DFT results

LaZnSn₂Si in I4mm, no. 107 (on the lattice of LaZnAl2Si) was studied in HSE, where its theoretical band gap equals 0.00 eV.
Within N12, TaNbP₂O₁₀ in Amm2, no. 38 is found to have a mean electronic relative permittivity of 3.641 and a long-wavelength refractive index (mean over directions) of 1.908.